Calculations on rhombohedral Nb2Fe3Mo [No. 166] with HSE06 yield a calculated bandgap energy of 0.00 eV.
Calculations on C10H10Ru [Pnma] with optB88-vdW yield a harmonic mean of the directional hole effective masses of 4.958 m0.